Calculated properties

1. WReS2Te2 (P-6m2): PET-OMAD-S (machine-learned potential) (remark: doubtful: it includes the strain energy of another functional's geometry) formation energy -0.3 eV/atom